DFT results

r2SCAN predicts that Y₂Ir₂Al (C2/c) has a free-carrier plasma frequency of 2.30 eV, a Fermi-surface rms average of vF of 2.55 ×10⁵ m/s, a figure of merit ρ0λ of 27.7 ×10⁻¹⁶ Ω m², a ħω_p,min of 1.60 eV, a ħω_p (max) of 2.87 eV and a resistivity–mean free path product along the best axis of 18.8 ×10⁻¹⁶ Ω m².
r2SCAN predicts that La₄RuRh₂ (C2/m) has an elastic tensor component C46 of -1.7 GPa.
r2SCAN gives La₃Ir₂ (R3̄c) an electric field gradient Vzz at La of 7.62 ×10²¹ V/m², an EFG asymmetry (La) of 0.55, an abs(CQ) for La of 38.0 MHz and a frequency of the uppermost La NQR line of 7.87 MHz.
r2SCAN gives TaNbAu₄ (Cmmm) an abs(CQ) for Nb of 43.6 MHz and a frequency of the uppermost Nb NQR line of 7.27 MHz.
r2SCAN predicts that ZrNiIrZn (I4̄m2) has a color coordinate L* of 77, an a* of 2, a CIELAB yellow-blue coordinate b* of 3 and a C* (CIELAB color) of 3.
r2SCAN gives Ba₂SrF₈ (C2/m) an elastic tensor component C11 of 73.4 GPa, an elastic tensor component C12 of 37.3 GPa, an elastic tensor component C13 of 32.8 GPa, an elastic tensor component C22 of 110 GPa, an elastic tensor component C23 of 56.9 GPa and an elastic tensor component C33 of 102 GPa.
r2SCAN+rVV10 predicts that Ra₄Pd (P2/m) has a free-carrier plasma frequency of 1.81 eV, a Fermi-surface rms average of vF of 3.58 ×10⁵ m/s, a figure of merit ρ0λ of 58.2 ×10⁻¹⁶ Ω m², a ħω_p,min of 1.76 eV, a ħω_p (max) of 1.84 eV and a resistivity–mean free path product along the best axis of 51.6 ×10⁻¹⁶ Ω m².
r2SCAN gives LaRu₃Ga₂ (P6/mmm) a spectral width of the hyperbolic regime of 0.00 eV and an average interband contribution to Im(ε) in the 800–2500 nm range of 48.
r2SCAN gives CaMg₂Zn₂Ga₂ (R3̄m) a free-carrier plasma frequency of 4.39 eV, a Fermi-surface rms average of vF of 8.06 ×10⁵ m/s, a figure of merit ρ0λ of 21.1 ×10⁻¹⁶ Ω m², a ħω_p,min of 3.34 eV, a ħω_p (max) of 4.83 eV and a resistivity–mean free path product along the best axis of 18.2 ×10⁻¹⁶ Ω m².
r2SCAN+rVV10 gives CsRb₂ZrCl₈ (P2/m) a number of 5p electrons per cesium atom in filled states of 6.0, a cesium 5p band centre (filled states only, valence band top at zero) of -6.84 eV, a number of 4p electrons per rubidium atom in filled states of 6.0, a rubidium 4p band centre (filled states only, valence band top at zero) of -9.18 eV, a number of 4d electrons per zirconium atom in filled states of 2.4 and a number of 3p electrons per chlorine atom in filled states of 5.5.
r2SCAN gives Ag7Te3S (Cm) a mean Bader atomic volume of silver of 21.2 Å3, a mean Bader atomic volume of tellurium of 31.8 Å3 and a mean Bader atomic volume of sulfur of 23.1 Å3.
r2SCAN+U predicts that La₂MnCrO₆ (P2₁/c) has a mean Bader atomic volume of lanthanum of 17.3 Å3, a mean Bader atomic volume of manganese of 7.4 Å3, a mean Bader atomic volume of chromium of 7.5 Å3 and a mean Bader atomic volume of oxygen of 11.8 Å3.
r2SCAN predicts that Ca₂(C₂O₄)Cl₂·2H₂O (C2/m) has an electron effective mass along a of 2.5 m0, an electron effective mass along the b axis of 3.0 m0 and an out-of-plane (⊥ ab) electron effective mass m* of 46 m0.
r2SCAN+U predicts that TlFe(CO3)2 (R-3) has an electric field gradient Vzz at O of 12.3 ×10²¹ V/m², an EFG asymmetry (O) of 0.99, an abs(CQ) for O of 7.61 MHz and a frequency of the uppermost O NQR line of 2.02 MHz.
r2SCAN gives YHfPd₄Al₂ (P6̄m2) an incompressibility of 133 GPa.
r2SCAN+rVV10 gives C40H32N2O2 (C2) an electron density-of-states effective mass of 5.7 m0, an effective density of states for electrons at T = 300 K of 3.4e+20 cm^-3, an energy difference between the first and second conduction bands of 0.37 eV, a mdh* of 17 m0, an effective DOS Nv (T = 300 K) of 1.7e+21 cm^-3 and a VB1–VB2 splitting of 0.06 eV.